Computed values

Mg$_{3}$AsP (space group Cmme) by rSCAN (remark: doubtful: the cell and its end members may not have kept one structure) → energy of mixing from Mg3P2 and Mg3As2 in the Pn-3m structure 1.416 meV/atom